{"formula": "tetragonal C4 Mo1 Nb2 Ti1(100) surface", "sg": "I-4m2", "case": "t_film = 11.0 Å", "xc": "HSE06", "remark": "doubtful: it includes the strain energy of another functional's geometry", "specific surface energy [J/m²]": 1.50}
{"formula": "Cd4ZnSeTe4", "sg": "Cm", "case": "(010) surface, 6.7 Å film", "xc": "LDA", "remark": "doubtful: it includes the strain energy of another functional's geometry", "specific surface energy [J/m²]": 0.45}
{"formula": "orthorhombic C1 N1 Nb2(100) surface", "sg": "Imm2", "case": "t_film = 4.5 Å", "xc": "PBEsol", "specific surface energy [J/m²]": 3.06}
{"formula": "trigonal C1 Hf1 N1 Ta1(11-20) surface", "sg": "P3m1", "case": "t_film = 9.3 Å", "xc": "HSE06", "remark": "doubtful: it includes the strain energy of another functional's geometry", "specific surface energy [J/m²]": 3.32}